1. Cu3Co (No. 71): GGA-PBEsol formation enthalpy 0.2 eV per atom
2. Pd2AuTl (No. 131): GGA-PBEsol average volume per atom 17 Å^3/atom